DFT results

HSE06 ΔSCF on r2SCAN geometries gives a-InGaZnO4 (pristine, quenched model 4) (remark: such values missed their lab check; a learned potential made the glass) a change in the mean binding-energy difference O 1s less In 3d (relative to crystalline In2O3) of 0.20 eV, a change in the mean binding-energy difference O 1s less Ga 2p (relative to crystalline β-Ga2O3) of -0.23 eV and a change in the mean binding-energy difference O 1s less Zn 2p (relative to crystalline ZnO) of -0.41 eV.